formula & method & work of separation [J/m^2] & minimum atom–atom distance between film and substrate [angstrom] & interfacial dipole [eV] \\
\hline
film of hexagonal GaN(11-20) on CdCN2(11-20), lattice match 3 & r²SCAN+rVV10 & 0.974 & 1.96 & 0.773 \\